Calculated properties

When TbVO₃ (space group Pnma) is calculated with HSE (remark: 4f levels left out), the calculated least direct gap is 2.64 eV.

When Ba₂RhNbSe₆ (space group P3̄m1) is calculated with r²SCAN+rVV10, the calculated band gap is 0.34 eV.